Simulation summary

Task: estimate the PET-OMAD-S (machine-learned potential) result for Ag₃SBr (R32).
Answer: ΔE relative to R3 18.17 meV per atom